Relaxed structures from a DFT study of an ordered monolayer of the sulfonic acid C18H38O3S (R-SO3H → RSO3* + H*, R = octadecyl, H* on a surface anion) on bare rutile GeO2(110)

They can include metastable forms, forms that only their symmetry keeps from distorting, and reference structures, such as a clean host or a free molecule. Many lattices were held, and may come from another functional. Learned potentials proposed many of the starting structures, and made any amorphous part.

A slab (36 C, 24 Ge, 76 H, 54 O and 2 S atoms), relaxed in rev-vdW-DF2 with the first 36 atoms held:
192
Lattice="-8.2938 1.6804 0 1.3176 -6.7217 0 0 0 54" pbc="T T F"
O -0.506 -4.201 1
O -6.474 -0.84 1
O -4.149 0.84 1
Ge -1.668 -5.041 2.066
Ge 0.657 -3.361 2.066
Ge -5.311 0 2.066
O -5.138 -5.138 2.163
O -2.813 -3.458 2.163
O -6.492 -3.265 2.162
O -0.488 -1.777 2.163
O -4.167 -1.585 2.162
O -1.841 0.096 2.162
Ge -4.652 -3.361 2.459
Ge -2.327 -1.681 2.459
Ge -0.002 0 2.459
O -0.506 -4.202 3.44
O -6.474 -0.841 3.44
O -4.149 0.84 3.44
O -4.653 -3.361 4.256
O -2.328 -1.681 4.256
O -0.002 0 4.256
Ge -0.506 -4.202 5.282
Ge -6.475 -0.841 5.282
Ge -4.149 0.84 5.282
O -0.955 -6.03 5.391
O -2.383 -4.053 5.39
O -6.923 -2.669 5.391
O -0.058 -2.373 5.39
O -4.598 -0.989 5.391
O -6.026 0.988 5.39
Ge -5.816 -4.201 5.512
Ge -3.49 -2.521 5.512
Ge -1.165 -0.841 5.512
O -4.653 -3.361 6.677
O -2.328 -1.681 6.677
O -0.002 -0.001 6.677
O -0.501 -4.203 7.299
O -6.472 -0.845 7.309
O -4.149 0.832 7.3
Ge -1.666 -5.045 8.506
Ge -7.633 -1.681 8.532
Ge -5.318 -0.003 8.523
O -5.103 -5.177 8.558
O -2.786 -3.5 8.585
Ge -4.654 -3.366 8.633
O -6.517 -3.222 8.576
O -0.46 -1.825 8.559
Ge -2.323 -1.684 8.63
O -4.195 -1.55 8.603
Ge 0 -0.004 8.613
O -1.875 0.133 8.57
O -0.508 -4.205 9.764
O -6.474 -0.825 9.796
O -4.16 0.84 9.763
O -2.303 -1.676 10.535
O -8.272 1.646 10.471
O -4.666 -3.383 10.553
O -0.978 -6.036 11.68
Ge -2.835 -5.861 11.657
Ge -0.503 -4.221 11.678
O -2.386 -4.038 11.664
O -6.934 -2.669 11.69
Ge -3.485 -2.511 11.726
Ge -6.478 -0.845 11.746
Ge -5.861 -4.233 11.785
O -0.05 -2.418 11.77
O -4.584 -0.969 11.773
Ge -1.105 -0.834 11.774
O -5.996 0.973 11.813
O 0 -0.004 12.944
O -4.645 -3.339 13.035
O -2.282 -1.739 12.985
H -5.125 -2.662 13.584
O -2.76 -5.638 13.692
O -0.647 -4.34 13.684
O -6.446 -1.13 13.666
H -2.489 -1.149 13.781
S -1.469 -5.359 14.437
O -2.098 0.12 14.752
H -4.717 -5.324 14.985
H -7.75 0.927 15.053
S -6.325 -0.924 15.19
H -1.418 -2.572 15.542
O -4.928 -1.159 15.543
C -6.764 0.768 15.518
H -3.167 -2.931 15.602
O -7.301 -1.759 15.858
C -1.849 -4.622 16.012
C -2.194 -3.142 16.076
H -2.634 -5.286 16.414
H -0.915 -4.82 16.562
H -6.815 -4.01 16.814
H -5.121 -3.561 16.788
C -6.79 1.033 17.023
C -5.843 -4.232 17.291
H -3.387 -0.935 17.271
H -1.641 -0.658 17.296
H -7.522 0.358 17.502
H -5.808 0.794 17.475
C -2.221 -2.726 17.556
C -2.454 -1.232 17.78
H -1.26 -3.021 18.023
H -3.007 -3.3 18.084
H -7.192 -2.161 18.506
H -5.475 -1.78 18.498
C -5.908 -3.879 18.775
H -2.469 -5.842 18.985
H -0.734 -5.486 19.018
C -6.236 -2.405 19.007
H -6.665 -4.515 19.276
H -4.942 -4.125 19.261
C -2.537 -0.863 19.262
C -1.52 -6.104 19.497
H -3.322 -1.474 19.749
H -1.589 -1.131 19.77
H -7.598 -0.303 20.173
H -5.874 0.081 20.2
C -6.318 -2.019 20.48
H -2.898 -3.995 20.679
H -1.171 -3.622 20.724
C -6.647 -0.542 20.691
C -1.631 -5.725 20.974
H -7.083 -2.642 20.985
H -5.359 -2.257 20.983
C -1.952 -4.247 21.2
H -0.683 -5.979 21.489
H -3.728 0.373 21.455
H -4.997 -4.769 21.895
H -8.038 1.57 21.851
C -6.762 -0.149 22.162
H -3.354 -2.149 22.379
H -1.631 -1.763 22.43
C -7.092 1.327 22.375
H -7.536 -0.774 22.649
C -2.075 -3.869 22.677
H -5.813 -0.391 22.682
C -2.408 -2.394 22.903
H -2.852 -4.499 23.154
H -1.128 -4.116 23.198
H -7.173 -3.29 23.536
H -5.449 -2.908 23.601
C -5.9 -5.012 23.848
C -6.232 -3.537 24.068
H -3.822 -0.302 24.08
H -2.1 0.089 24.14
H -7.997 1.082 24.325
H -4.956 -5.258 24.373
C -2.537 -2.019 24.38
C -2.878 -0.546 24.608
H -3.313 -2.653 24.854
H -1.591 -2.262 24.904
H -7.652 -1.447 25.227
H -5.931 -1.059 25.305
C -6.375 -3.164 25.543
H -2.987 -5.186 25.793
C -6.714 -1.692 25.766
H -1.267 -4.788 25.854
H -7.156 -3.797 26.006
H -5.435 -3.41 26.076
C -3.015 -0.177 26.085
C -2.042 -5.428 26.319
H -3.79 -0.815 26.553
H -2.07 -0.42 26.611
H 0.155 -1.282 26.886
H -6.42 0.788 26.982
C -6.869 -1.313 27.239
C -7.21 0.163 27.442
H -3.508 -3.379 27.529
H -1.796 -2.947 27.566
H 0.637 -3.621 27.701
C -2.181 -5.067 27.798
H -5.934 -1.554 27.782
C -2.551 -3.605 28.041
H -2.944 -5.72 28.265
H -1.231 -5.295 28.322
H 0.95 -6.146 28.478
H -5.635 -4.058 28.623
C -7.388 0.567 28.906
C -6.434 -4.678 29.071
H -4.083 -1.598 29.308
H -2.378 -1.098 29.296
H 0.119 -1.741 29.368
C -2.673 -3.249 29.523
H -6.457 0.35 29.467
C -3.094 -1.799 29.756
H -3.403 -3.93 30
H -1.705 -3.444 30.022
C -6.66 -4.259 30.522
H -6.914 -3.19 30.598
H -3.159 -1.559 30.829
H 0.81 -6.514 30.976
H -5.758 -4.433 31.131

A slab (36 C, 24 Ge, 76 H, 54 O and 2 S atoms), relaxed in rev-vdW-DF2 with the first 36 atoms held:
192
Lattice="-8.2938 1.6804 0 1.3176 -6.7217 0 0 0 54" pbc="T T F"
O -0.506 -4.201 1
O -6.474 -0.84 1
O -4.149 0.84 1
Ge -1.668 -5.041 2.066
Ge 0.657 -3.361 2.066
Ge -5.311 0 2.066
O -5.138 -5.138 2.163
O -2.813 -3.458 2.163
O -6.492 -3.265 2.162
O -0.488 -1.777 2.163
O -4.167 -1.585 2.162
O -1.841 0.096 2.162
Ge -4.652 -3.361 2.459
Ge -2.327 -1.681 2.459
Ge -0.002 0 2.459
O -0.506 -4.202 3.44
O -6.474 -0.841 3.44
O -4.149 0.84 3.44
O -4.653 -3.361 4.256
O -2.328 -1.681 4.256
O -0.002 0 4.256
Ge -0.506 -4.202 5.282
Ge -6.475 -0.841 5.282
Ge -4.149 0.84 5.282
O -0.955 -6.03 5.391
O -2.383 -4.053 5.39
O -6.923 -2.669 5.391
O -0.058 -2.373 5.39
O -4.598 -0.989 5.391
O -6.026 0.988 5.39
Ge -5.816 -4.201 5.512
Ge -3.49 -2.521 5.512
Ge -1.165 -0.841 5.512
O -4.653 -3.361 6.677
O -2.328 -1.681 6.677
O -0.002 -0.001 6.677
O -2.836 -5.86 7.301
O -0.521 -4.189 7.308
O -6.49 -0.829 7.295
Ge -1.668 -5.03 8.548
Ge 0.636 -3.358 8.516
O -4.208 -1.537 8.539
Ge -5.31 0.009 8.492
O -1.876 0.15 8.546
Ge 1.301 -6.707 8.631
O -5.118 -5.17 8.611
O -2.793 -3.494 8.59
Ge -4.657 -3.35 8.632
O -6.526 -3.216 8.571
O -0.461 -1.803 8.589
Ge -2.337 -1.669 8.621
O -6.471 -0.854 9.743
O -0.496 -4.195 9.803
O -4.14 0.817 9.771
O 1.243 -6.661 10.542
O -4.678 -3.285 10.542
O -2.365 -1.639 10.481
Ge -6.504 -0.788 11.598
O -6.052 1.034 11.604
Ge -2.854 -5.857 11.692
Ge -5.846 -4.153 11.715
O -2.411 -4.055 11.691
O -0.045 -2.344 11.722
O -0.986 -5.983 11.798
Ge -0.537 -4.163 11.794
Ge -3.458 -2.481 11.805
O -4.663 -0.954 11.771
Ge -1.243 -0.836 11.789
O -6.938 -2.607 11.851
O -6.972 -5.038 13.001
O -4.645 -3.413 12.999
O -2.331 -1.671 12.958
H -7.763 1.027 13.534
O -0.733 -4.051 13.684
H -4.991 -2.833 13.74
O -4.347 0.868 13.696
O -6.506 -0.317 13.793
S -5.158 -0.144 14.472
O -4.498 -1.409 14.716
O -6.918 -2.966 14.842
S -0.056 -4.479 14.998
H -0.044 -2.17 15.379
O -0.777 -5.585 15.603
H -4.556 -4.068 15.693
H -5.975 -5.124 15.758
H -2.459 -2.78 15.807
C -0.316 -3.027 16.011
C -5.401 0.578 16.084
C -4.991 -4.934 16.216
H -4.36 0.784 16.394
C -1.704 -2.859 16.609
H -5.777 -0.281 16.667
H 0.438 -3.13 16.809
H -1.564 -0.718 16.794
H -1.948 -3.743 17.227
H -5.861 -2.589 17.355
H -7.166 -3.77 17.516
C -1.702 -1.587 17.461
C -5.189 -4.604 17.704
H -3.853 -1.428 17.65
C -6.188 -3.473 17.936
H -0.829 -1.61 18.143
H -4.213 -4.343 18.155
H -6.86 1.21 18.234
H -1.562 -5.942 18.29
C -2.958 -1.377 18.3
H -3.062 -2.2 19.035
H -7.053 -1.083 18.99
C -2.92 -0.038 19.036
H -0.061 -3.95 19.182
C -6.363 -3.088 19.404
H -5.047 0.098 19.434
C -7.374 -1.957 19.593
H -1.974 0.032 19.608
H -5.388 -2.785 19.831
H -2.702 -4.373 19.925
H -6.693 -3.972 19.984
C -4.091 0.188 19.988
H 0.071 -1.191 20.575
C -2.718 -5.178 20.688
H -4.107 -0.616 20.75
H -1.241 -2.355 20.812
C -7.55 -1.511 21.043
H -4.838 -5.046 21.098
H -1.763 -5.09 21.24
C -0.253 -2.045 21.205
H -6.569 -1.204 21.453
C -3.882 -4.941 21.647
H -3.826 -2.782 21.555
H 0.412 -4.052 21.656
H 0.236 -6.296 22.187
C -3.837 -3.576 22.329
H -2.39 -0.739 22.44
H -5.203 0.987 22.419
H -5.959 -3.453 22.73
C -0.404 -1.574 22.65
C -1.398 -0.427 22.821
H -2.884 -3.472 22.883
H -7.709 0.418 23.038
H -4.969 -1.179 23.175
C -5.006 -3.337 23.281
H -0.723 -2.427 23.281
H -0.9 -4.68 23.817
C -4.972 -1.967 23.954
H -2.204 -5.847 24.079
H -5.008 -4.125 24.06
C -1.533 0.042 24.269
H -7.094 -1.85 24.358
C -1.209 -5.535 24.452
H -4.018 -1.851 24.506
H 0.777 -6.368 24.647
H -6.124 0.428 24.8
C -6.14 -1.731 24.908
H -1.844 -0.813 24.901
H -2.018 -3.064 25.462
C -6.108 -0.36 25.579
H -3.323 -4.233 25.714
H -6.138 -2.518 25.687
C -1.335 -5.067 25.902
H 0.07 -1.935 26.017
C -2.329 -3.922 26.091
H -5.147 -0.237 26.115
H -0.34 -4.756 26.274
H -5.953 -4.695 26.444
H -1.643 -5.924 26.534
C -7.262 -0.131 26.552
H -3.141 -1.457 27.121
C -7.226 1.24 27.223
H -7.244 -0.919 27.331
H -4.444 -2.63 27.355
C -2.457 -3.465 27.543
H -4.935 -5.349 27.734
C -3.452 -2.323 27.739
H -1.037 -0.356 27.719
H -1.464 -3.157 27.922
H -7.037 -3.108 28.09
H -2.766 -4.325 28.169
C -0.063 -0.219 28.227
H -4.317 0.131 28.778
C -6.999 -3.88 28.882
H -0.014 -1 29.012
H -5.605 -1.06 29.066
C -3.586 -1.88 29.196
H -0.823 -5.435 29.389
H -6.025 -3.749 29.389
C -4.596 -0.748 29.383
H -2.596 -1.563 29.571
H -3.881 -2.749 29.813
C 0.159 -5.328 29.877
H 0.205 -4.319 30.318
H -4.657 -0.423 30.434
H 0.202 -6.057 30.703

A slab (36 C, 24 Ge, 76 H, 54 O and 2 S atoms), relaxed in rev-vdW-DF2 with the first 36 atoms held:
192
Lattice="6.9763 5.0413 0 -3.643 5.0413 0 0 0 54" pbc="T T F"
O 0.502 4.201 1
O 2.828 5.882 1
O 5.153 7.562 1
Ge -0.66 3.361 2.066
Ge 1.665 5.041 2.066
Ge 3.99 6.722 2.066
O 0.484 1.776 2.162
O 2.809 3.457 2.162
O -1.805 4.944 2.163
O 5.135 5.137 2.162
O 0.52 6.625 2.163
O 2.846 8.305 2.163
Ge 2.324 1.68 2.459
Ge 4.649 3.361 2.459
Ge 6.975 5.041 2.459
O 0.502 4.2 3.44
O 2.827 5.881 3.44
O 5.153 7.561 3.44
O 2.323 1.68 4.256
O 4.649 3.361 4.256
O 6.974 5.041 4.256
Ge 0.502 4.2 5.282
Ge 2.827 5.881 5.282
Ge 5.152 7.561 5.282
O 0.053 2.372 5.391
O 2.378 4.053 5.391
O -1.375 4.349 5.39
O 4.704 5.733 5.391
O 0.95 6.029 5.39
O 3.276 7.71 5.39
Ge 1.161 0.84 5.512
Ge 3.486 2.52 5.512
Ge 5.811 4.201 5.512
O 2.323 1.68 6.677
O 4.649 3.36 6.677
O 6.974 5.041 6.677
O -1.815 2.52 7.297
O 0.503 4.193 7.305
O 2.826 5.873 7.299
Ge -0.652 3.363 8.522
Ge 1.655 5.033 8.527
Ge 3.992 6.72 8.502
O 0.46 1.812 8.596
O 2.774 3.493 8.578
O -1.776 4.904 8.585
O 5.109 5.178 8.582
O 0.543 6.574 8.553
Ge -1.315 6.719 8.64
O 2.883 8.266 8.565
Ge 1.006 8.394 8.619
Ge 3.333 10.079 8.629
O -1.812 2.531 9.756
O 0.489 4.198 9.798
O 2.811 5.887 9.756
O -3.632 5.025 10.549
O 1.014 8.352 10.478
O -1.294 6.707 10.552
O 4.708 5.707 11.593
Ge 5.172 7.509 11.646
O 2.375 4.058 11.732
Ge -2.465 5.864 11.738
Ge 2.83 5.879 11.652
O 3.321 7.706 11.662
O 0.05 2.357 11.76
Ge 0.518 4.182 11.759
O 0.954 5.994 11.771
Ge -0.112 7.579 11.818
Ge 2.132 9.188 11.759
O -1.362 4.297 11.86
O 2.261 1.72 12.988
O 6.957 5.044 13.021
O 1.025 8.404 12.961
O 2.893 6.051 13.575
O 5.125 7.186 13.678
H 3.699 9.535 13.749
O 0.671 4.106 13.778
H -1.221 6.21 13.849
S 3.911 6.728 14.465
H 4.445 4.508 14.738
O -1.269 5.134 14.902
S 0.142 4.692 15.073
O 3.378 7.841 15.213
C 4.287 5.311 15.48
H -0.204 2.442 15.605
O 0.993 5.719 15.634
H 3.294 5.153 15.94
H 6.375 5.382 16.017
H 2.234 2.812 16.172
C 0.118 3.304 16.205
C 5.392 5.328 16.515
H 1.536 8.219 16.577
C 1.455 3.074 16.912
H -0.681 3.557 16.926
H 5.304 6.191 17.197
C 5.294 4.007 17.293
H 1.048 1.021 17.448
H 1.766 4.013 17.403
H 3.779 8.887 17.563
H 4.375 4.019 17.906
C 1.338 1.957 17.955
H -0.205 6.49 18.043
H 2.848 6.624 17.982
C 2.864 8.776 18.175
H 0.516 2.201 18.66
C -1.019 6.749 18.747
C 2.851 7.38 18.793
H 2.929 9.535 18.979
H 4.98 7.277 19.183
H 2.936 2.641 19.256
H -1.57 4.728 19.278
H 1.905 7.228 19.345
H 4.035 4.979 19.616
C 4.027 7.14 19.736
H 0.869 4.952 19.796
C -1.184 5.633 19.783
C 4.022 5.764 20.396
C 0.101 5.269 20.53
H -1.964 5.925 20.516
H 4.026 7.92 20.522
H 6.145 5.735 20.82
H 3.071 5.626 20.942
H 0.51 6.17 21.03
H -0.548 3.278 21.074
H 1.649 8.437 21.153
C 5.191 5.547 21.353
H 1.927 3.392 21.489
C -0.094 4.158 21.566
C 5.219 4.148 21.963
H 5.145 6.3 22.164
C 1.202 3.73 22.257
H -0.826 4.492 22.329
H 3.687 9.182 22.448
H 4.256 3.95 22.471
H 1.667 4.607 22.75
H 0.531 1.745 22.8
H 2.834 6.832 22.752
C 2.72 8.982 22.953
H -0.623 6.864 23.162
C 1.01 2.615 23.288
C 2.746 7.582 23.561
H 6.285 4.691 23.764
C 2.316 2.166 23.947
H 0.302 2.954 24.07
H 1.775 7.38 24.054
H 4.848 7.591 24.081
H 4.016 5.229 24.35
H 2.802 3.036 24.431
H -2.005 5.226 24.494
C 3.875 7.377 24.568
H 0.491 5.29 24.827
C -1.513 6.092 24.977
C 3.904 5.971 25.164
H 3.777 8.119 25.385
C -0.203 5.634 25.619
H 2.925 5.755 25.635
H 5.998 5.965 25.72
H 1.434 1.393 25.768
H 1.491 8.659 25.992
H 0.292 6.499 26.102
H -0.88 3.652 26.166
C 5.015 5.766 26.193
H 1.617 3.718 26.494
C -0.387 4.517 26.648
C 5.017 4.365 26.801
H 4.91 6.516 27
C 0.924 4.059 27.288
H 4.028 4.166 27.257
H -1.081 4.86 27.44
H 3.453 9.428 27.412
H 2.637 7.057 27.558
H 0.267 2.07 27.831
H 1.419 4.925 27.769
C 2.464 9.188 27.851
H 2.758 2.164 28.178
C 0.745 2.942 28.316
C 2.487 7.76 28.399
H 5.962 4.86 28.685
H 1.494 7.52 28.821
C 2.057 2.5 28.966
H 0.042 3.276 29.104
H 4.568 7.753 29.063
H 2.539 3.373 29.45
H -2.24 5.555 29.507
C 3.562 7.53 29.46
H 3.567 6.485 29.813
H 0.268 5.626 29.874
C 1.883 1.382 29.995
H 3.401 8.179 30.336
C -0.442 5.988 30.636
H 1.179 1.717 30.779
H 0.039 6.828 31.164
H -0.593 5.176 31.365

A slab (18 C, 16 Ge, 38 H, 35 O and 1 S atoms), relaxed in rev-vdW-DF2 with the first 24 atoms held:
108
Lattice="4.6508 3.3609 0 -3.643 5.0413 0 0 0 54" pbc="T T F"
O 0.502 4.201 1
O 2.828 5.882 1
Ge -0.661 3.361 2.067
Ge 1.665 5.041 2.067
O 0.484 1.776 2.162
O 2.809 3.457 2.162
O -1.805 4.944 2.163
O 0.52 6.625 2.163
Ge 2.324 1.68 2.459
Ge 4.649 3.361 2.459
O 0.502 4.2 3.44
O 2.827 5.881 3.44
O 2.323 1.68 4.256
O 4.649 3.361 4.256
Ge 0.501 4.2 5.282
Ge 2.827 5.881 5.282
O 0.053 2.372 5.391
O 2.378 4.053 5.391
O -1.375 4.349 5.39
O 0.95 6.029 5.39
Ge 1.161 0.84 5.512
Ge 3.486 2.52 5.512
O 2.323 1.68 6.677
O 4.649 3.36 6.677
O -1.821 2.523 7.295
O 0.499 4.197 7.3
Ge -0.662 3.36 8.517
Ge 1.663 5.041 8.502
Ge 2.324 1.682 8.619
O 0.447 1.813 8.586
O 2.784 3.503 8.57
O -1.781 4.901 8.583
O 0.552 6.585 8.567
Ge 1.003 8.398 8.654
O 0.512 4.207 9.771
O 2.811 5.876 9.757
O 2.333 1.694 10.483
O 0.995 8.381 10.581
Ge -1.831 2.534 11.646
O 0.032 2.372 11.666
Ge 0.499 4.195 11.687
O -1.375 4.342 11.67
Ge 1.196 0.868 11.76
Ge 3.44 2.491 11.816
O 2.371 4.085 11.8
O 0.967 6.012 11.805
O 2.301 1.667 12.966
O -3.618 5.021 13.054
H -0.356 0.57 13.745
O -1.695 2.644 13.685
O 0.398 4.046 13.684
S -0.581 3.247 14.512
H -1.641 5.272 14.814
O 0.061 2.222 15.307
C -1.333 4.493 15.531
H -0.261 7.072 15.841
H -2.227 4.032 15.979
H 0.697 4.853 16.242
C -0.342 5.042 16.569
C -0.527 6.547 16.779
H 2.049 1.735 16.951
H -0.327 0.644 17.127
H -0.472 4.5 17.52
H 1.357 6.727 17.841
C 0.307 7.075 17.944
C 3.932 3.557 18.058
H 2.882 3.903 18.138
H 0.577 2.648 18.421
H -0.058 6.627 18.888
H -2.525 5.374 19.198
C 0.078 0.718 19.254
C 0.115 2.243 19.342
H -0.924 2.632 19.358
H 1.418 4.684 19.729
H 4.305 3.666 20.19
H 1.901 2.359 20.559
C 0.868 2.765 20.565
C 0.928 4.29 20.64
H -0.104 4.697 20.63
H -2.409 3.358 21.034
H 0.394 2.369 21.484
H 2.689 4.392 21.893
C 1.662 4.81 21.875
C 1.738 6.335 21.942
H 0.711 6.753 21.918
H -1.605 5.402 22.346
H 1.164 4.426 22.786
H 0.504 0.392 23.223
H -1.161 3.075 23.209
C -2.187 3.493 23.183
C -2.112 5.017 23.252
H 2.765 2.412 23.626
H 1.958 6.471 24.09
H 1.251 2.418 24.538
H -0.357 5.147 24.513
C -1.392 5.544 24.494
C 2.289 2.029 24.55
H 3.527 4.477 24.822
H -1.886 5.149 25.403
H 2.015 4.511 25.733
C 3.023 2.602 25.763
C 3.055 4.131 25.76
H 0.418 7.255 25.785
H 2.542 2.243 26.693
H -0.844 2.476 26.903
H 0.182 1.025 26.999
C -0.863 1.375 26.956
H 3.304 4.453 27.905

A slab (18 C, 16 Ge, 38 H, 35 O and 1 S atoms), relaxed in rev-vdW-DF2 with the first 24 atoms held:
108
Lattice="-5.9684 3.3609 0 -4.6508 -3.3609 0 0 0 54" pbc="T T F"
O -6.474 -0.84 1
O -4.149 0.84 1
Ge -5.311 0 2.067
Ge -2.986 1.681 2.067
O -4.167 -1.585 2.162
O -8.781 -0.097 2.163
O -1.841 0.096 2.162
O -6.456 1.584 2.163
Ge -2.327 -1.681 2.459
Ge -0.002 0 2.459
O -6.474 -0.841 3.44
O -4.149 0.84 3.44
O -2.328 -1.681 4.256
O -0.002 0 4.256
Ge -6.475 -0.841 5.282
Ge -4.149 0.84 5.282
O -4.598 -0.989 5.391
O -8.351 -0.693 5.39
O -2.272 0.692 5.391
O -6.026 0.988 5.39
Ge -3.49 -2.521 5.512
Ge -1.165 -0.841 5.512
O -2.328 -1.681 6.677
O -0.002 -0.001 6.677
O -6.469 -0.846 7.295
O -4.156 0.848 7.296
Ge -5.313 0.001 8.513
Ge -2.986 1.682 8.503
O -4.193 -1.535 8.575
O -8.748 -0.132 8.577
Ge -0.003 0.002 8.619
O -1.878 0.133 8.575
O -6.432 1.538 8.577
Ge -2.328 -1.68 8.657
O -6.478 -0.853 9.762
O -4.145 0.854 9.76
O -4.657 -3.357 10.482
O -2.333 -1.679 10.58
O -4.594 -0.969 11.684
Ge -6.463 -0.841 11.667
Ge -4.169 0.863 11.655
O -6.038 0.981 11.668
Ge -1.141 -0.803 11.786
O -8.324 -0.698 11.785
O -2.304 0.716 11.789
Ge -9.5 0.805 11.793
O -0.013 -0.006 12.964
O -8.284 1.645 13.053
O -6.309 -0.709 13.694
O -4.265 0.766 13.668
H -2.767 -1.198 13.762
S -5.186 -0.109 14.497
H -6.248 1.899 14.991
O -4.41 -1.093 15.223
H -7.918 0.064 15.487
C -5.995 1.022 15.613
C -7.218 0.392 16.276
H -5.215 1.316 16.336
H -2.169 -1.046 16.638
H -6.918 -0.51 16.841
H -9.866 0.515 16.89
C -7.923 1.386 17.2
C -9.237 0.827 17.743
H -4.184 -0.598 17.992
H -7.254 1.672 18.035
H -6.011 -2.305 18.129
H -9.037 -0.082 18.344
C -4.048 -1.525 18.583
C -5.415 -2.044 19.025
H -6.332 -0.106 19.323
H -3.508 1.515 19.448
H -3.455 -1.237 19.473
H -5.287 -2.99 19.587
C -6.193 -1.051 19.885
C -7.554 -1.578 20.337
H -8.462 0.361 20.653
H -5.646 1.99 20.743
H -5.59 -0.782 20.774
H -2.762 0.838 20.896
C -8.331 -0.591 21.204
C -5.047 2.245 21.639
H -4.641 -2.541 21.956
H -1.824 -0.914 22.058
H -7.732 -0.336 22.1
H -4.915 1.294 22.191
C -5.825 3.23 22.508
C -1.221 -0.656 22.951
H -6.778 -2.079 23.264
H -3.975 -0.424 23.394
H -9.874 0.125 23.402
H -7.055 1.755 23.505
C -1.992 0.334 23.82
C -3.355 -0.183 24.279
H -4.232 1.761 24.63
H -1.383 0.594 24.708
H -3.221 -1.139 24.821
H -6.079 0.027 24.766
C -4.1 0.805 25.174
C -5.464 0.302 25.645
H -6.355 2.25 25.911
H -8.217 0.518 26.101
H -3.473 1.044 26.055
H -5.33 -0.634 26.223
C -6.225 1.32 26.495
C -7.589 0.809 26.96
H -5.611 1.596 27.372
H -8.137 1.572 27.535
H -7.481 -0.081 27.602

A slab (18 C, 16 Ge, 38 H, 35 O and 1 S atoms), relaxed in rev-vdW-DF2 with the first 24 atoms held:
108
Lattice="4.6508 3.3609 0 -3.643 5.0413 0 0 0 54" pbc="T T F"
O 0.502 4.201 1
O 2.828 5.882 1
Ge -0.661 3.361 2.067
Ge 1.665 5.041 2.067
O 0.484 1.776 2.162
O 2.809 3.457 2.162
O -1.805 4.944 2.163
O 0.52 6.625 2.163
Ge 2.324 1.68 2.459
Ge 4.649 3.361 2.459
O 0.502 4.2 3.44
O 2.827 5.881 3.44
O 2.323 1.68 4.256
O 4.649 3.361 4.256
Ge 0.501 4.2 5.282
Ge 2.827 5.881 5.282
O 0.053 2.372 5.391
O 2.378 4.053 5.391
O -1.375 4.349 5.39
O 0.95 6.029 5.39
Ge 1.161 0.84 5.512
Ge 3.486 2.52 5.512
O 2.323 1.68 6.677
O 4.649 3.36 6.677
O 0.504 4.203 7.297
O 2.824 5.88 7.294
Ge -0.66 3.361 8.5
Ge 1.663 5.04 8.515
Ge 2.32 1.679 8.62
O 0.448 1.814 8.566
O 2.784 3.502 8.583
O -1.78 4.899 8.57
O 0.553 6.587 8.586
Ge 0 0.001 8.656
O -1.812 2.527 9.755
O 0.492 4.19 9.768
O 2.3 1.678 10.483
O 0.011 0.011 10.582
Ge 2.815 5.892 11.638
O 2.373 4.07 11.68
Ge 0.499 4.209 11.685
O 0.953 6.029 11.655
Ge 1.195 0.877 11.818
O 0.025 2.398 11.804
Ge 3.441 2.492 11.764
O -1.369 4.332 11.795
O 2.335 1.693 12.969
O 1.009 8.36 13.05
O 2.689 5.809 13.647
O 0.649 4.338 13.72
H 4.199 3.83 13.763
S 1.792 4.938 14.497
H 0.202 6.541 15.097
O 2.592 3.952 15.199
H -2.233 4.328 15.284
C 1.039 6.078 15.647
C -2.601 3.752 16.15
H 1.431 1.428 16.447
H 0.63 5.444 16.453
H -1.722 3.244 16.588
H 4.066 3.335 16.81
C -3.235 4.703 17.171
C 1.258 0.91 17.411
H 1.72 3.617 17.736
H -1.383 5.66 17.788
H -0.37 2.202 17.994
H 1.249 7.535 18.129
C 0.611 1.882 18.397
C 1.471 3.11 18.688
H 2.441 2.782 19.111
H 2.076 5.767 19.082
H -0.122 4.485 19.196
H 0.387 1.357 19.346
C 0.815 4.101 19.647
C 1.725 5.273 20.009
H -2.306 4.601 20.367
H 0.154 6.702 20.423
H 2.639 4.886 20.499
H 0.507 3.577 20.572
C 1.063 6.306 20.918
C -2.666 4.106 21.289
H 1.563 1.773 21.629
H 4.05 3.844 21.705
H -1.76 3.71 21.787
H 0.707 5.81 21.841
C -3.33 5.139 22.196
C 1.225 1.27 22.556
H 1.756 4.002 22.908
H -0.367 2.662 23.003
H -1.498 5.926 23.038
H 0.974 8.006 23.124
C 0.56 2.289 23.479
C 1.458 3.473 23.835
H 2.006 6.166 24.236
H 2.398 3.1 24.282
H -0.146 4.828 24.347
H 0.235 1.785 24.408
C 0.797 4.46 24.796
C 1.68 5.652 25.161
H -2.441 5.019 25.525
H 2.608 5.288 25.646
H 0.061 7.013 25.591
H 0.5 3.926 25.719
C 0.988 6.659 26.08
C -2.779 4.494 26.434
H -1.877 4.173 26.98
H 0.664 6.147 27.005
H -3.312 5.223 27.065
